With RPBE//r²SCAN+rVV10, we obtain for the reaction Cl(g) → Cl(surface) on Cl adsorbed on clean In0.5Ga0.5As(110), coverage 12.3 nm⁻² (surface area of 1.46 nm² per cell) (remark: r2SCAN+rVV10 missed its lab check on metals; a rebuilt layer, which a real surface needn't reach; the alloy is an ordered stand-in) a mean reaction energy (from zero up to this coverage) of -2.59 eV. Calculations on the band of the Si-O stretch of OH bonded to Si (mixed with the bend of OH bonded to Si; motion of the slab's own bonds; the lower in wavenumber of 2 such; 2 modes per cell) at the reacting site after the step O-H* + HfCp2Me2 → O-Hf(C5H5)2Me* + CH4 on α-cristobalite SiO2(101) with 4.9 single silanols per nm² (1.6 nm² cell) with rev-vdW-DF2 (remark: the product may have lower forms) yield a mean length of the stretching bonds of 1.637 Å.